DFT results

BiVO3F (P2_1/c, #14) by r²SCAN+U → magnitude of ms(V) with SOC 0.73 μB, total spin magnetization with SOC 1.00 μB per formula unit
EuSc2Te4 (P2/m, #10) by r²SCAN+rVV10 → magnitude of ms(Eu) with SOC 6.80 μB, total spin magnetization with SOC 6.95 μB per formula unit
CsBeTiTe3 (P2_1/m, #11) by r²SCAN+rVV10 → magnitude of ms(Ti) with SOC 0.91 μB, total spin magnetization with SOC 1.00 μB per formula unit
InSnVF6 (P1, #1) by r²SCAN+U+rVV10 → magnitude of ms(V) with SOC 1.50 μB, total spin magnetization with SOC 2.00 μB per formula unit